Computed values

Formula  Space group  System  Theory  Remark  net spin moment [μ_B/atom]  experiment
EuCo4As3  P4/mmm, No. 123  -  GGA-PBEsol  -  0.9  -
Co4Ni3Ir  P2/m, No. 10  -  vdW-DF2  -  1.1  -
NbCu7  Fm-3m, No. 225  -  OFR2  doubtful: a missing or small moment may come from starting with too little spin, or none  0.0  -
Na2BiFeO4  P2/m  -  mBJ  -  0.0  -
CrVF6  R-3  on the lattice of CrMoF6  GGA-PBEsol  -  0.6  -
V4O9  Pnma  +0.5% uniaxial strain along [010]  HSE  doubtful: the cell isn't fully relaxed  0.2  -
Fe3C  R-3c, No. 167  parallel magnetic moments  PBEsol+SOC  -  1.3  Fe3C (cementite, Pnma): saturation moment per atom = 1.2 μB (291 K, average per Fe atom at 18 C)
MoMnFeZn  F-43m, No. 216  in the unit cell of MoMnFeAl  TM  -  0.2  -
TlInMnSnI6  R3, No. 146  -  HSE  -  0.5  -
MoS2  Pa-3  at 2 GPa  DFT-LDA  -  0.3  -
Mn2Co4SiGe  P4/mmm, No. 123  (001)-plane biaxial strain: -1%  r²SCAN  -  1.3  -
Co2Ni3  I4/mmm, No. 139  -  MN15-L  -  1.2  -
CoGeO2  Cm, No. 8  in the unit cell of MnGeO2  rev-vdW-DF2  -  0.0  -
CrWN2  Cm  -0.75% biaxial strain in the (001) plane  TM  -  0.0  -
FeCo3Ag  Cmcm, No. 63  in the unit cell of FePd3Ag  HSE  -  1.8  -
Cu2MnSiS3Se  Cm, No. 8  under 2.5 GPa pressure  HSE  -  0.6  -